Calculated properties

| compound | system | theory | remark | E(σ_max) for electron-impact ionization [eV] |
|---|---|---|---|---|
| gaseous SeCl(OtBu) | name: (tert-butoxo)chloroselenium | binary-encounter-Bethe (BEB) theory on G0W0 levels//ωB97X-D3(BJ) | not checked against measurements | 72 |
| gaseous Si(vinyl)4 | name: tetravinylsilane | binary-encounter-Bethe (BEB) theory on G0W0 levels//ωB97X-D3(BJ) | not checked against measurements | 69 |
| gaseous SnMe3(O2CH) | name: (formato)trimethyltin | binary-encounter-Bethe (BEB) theory on G0W0 levels//ωB97X-D3(BJ) | not checked against measurements | 76 |
| gaseous SbH(NHMe)2 | name: hydridobis(methylamido)antimony | binary-encounter-Bethe (BEB) theory on G0W0 levels//ωB97X-D3(BJ) | not checked against measurements | 68 |